Computed values

At the r2SCAN+rVV10 level, Rb1 Tb1 Te3 Zn1 (Cmcm) shows a bulk modulus K of 23 GPa.
According to r2SCAN+rVV10, SnO (Pmn21) has a bulk modulus K of 21 GPa. Measurements on SnO (P4/nmm) find a bulk modulus of 35 GPa.
According to DFT-r2SCAN, As1 Cd1 Ga1 S1 (R3m) has a bulk modulus K of 66 GPa.
At the DFT-r2SCAN level, Fe3AlSi2 (P6/mmm) shows a bulk modulus K of 148 GPa.
At the DFT-r2SCAN level, Hf3 Lu4 O12 (P-1) shows a bulk modulus K of 182 GPa.
According to DFT-r2SCAN, Na3LiWO5 (P-1) has a bulk modulus K of 68 GPa.
At the r2SCAN+rVV10 level, Zn3In2Te6 (C2) shows a bulk modulus K of 37 GPa.
According to DFT-r2SCAN, Hg1 Na2 Si1 Te4 (I-4) has a bulk modulus K of 22 GPa.
At the DFT-r2SCAN level, Ge3 Rh5 (Pbam) shows a bulk modulus K of 183 GPa.
At the DFT-r2SCAN level, β-ZrSi (Cmcm) shows a bulk modulus K of 150 GPa.
According to DFT-r2SCAN, pyrite-type GeO2 has a bulk modulus K of 281 GPa. Measurements on GeO2 (rutile type, P42/mnm) find a bulk modulus of 265 GPa (K' fixed at 4, high-pressure X-ray diffraction).
According to r2SCAN+rVV10, Sb3 Sc4 Te1 (P6_3/mmc) has a bulk modulus K of 72 GPa.
According to r2SCAN+rVV10, Fe2GeSi (P4/mmm) has a bulk modulus K of 242 GPa.
According to DFT-r2SCAN, B6 Co12 Dy1 (R-3m) has a bulk modulus K of 217 GPa.
At the DFT-r2SCAN level, Al1 O4 Pt1 (Cmmm) shows a bulk modulus K of 238 GPa.
According to r2SCAN+rVV10, S2 Te2 Y3 (C2/m) has a bulk modulus K of 57 GPa.
According to DFT-r2SCAN, O8 Sn1 Zr3 (P1) has a bulk modulus K of 201 GPa.
According to r2SCAN+rVV10, Cd4 P3 Rb1 (R-3m) has a bulk modulus K of 47 GPa.
According to DFT-r2SCAN, Ba1 Ca5 O6 (C2/m) has a bulk modulus K of 104 GPa.
At the DFT-r2SCAN level, In2 O1 Y6 (Fm-3m) shows a bulk modulus K of 65 GPa.
At the DFT-r2SCAN level, Cu1 In2 P1 Se2 (I-4m2) shows a bulk modulus K of 63 GPa.
According to r2SCAN+U, O3 Pd1 V1 (P-1) has a bulk modulus K of 154 GPa.
At the r2SCAN+rVV10 level, In3Te (R-3m) shows a bulk modulus K of 40 GPa.
At the DFT-r2SCAN level, Ga3 Ge1 Rh1 Y1 (Cmcm) shows a bulk modulus K of 104 GPa.